First-principles data

grain-boundary diffusion of Sb along the (10-11)[1-210] symmetric tilt boundary of hcp Ru by DFT (r2SCAN) (remark: this method missed its lab check) -> migration barrier of the pair of substitutional Sb and a vacancy on Ru sites (along [1-210]) 2.15 eV, migration barrier of the pair of substitutional Sb and a vacancy on Ru sites (along [10-1-2]) 2.82 eV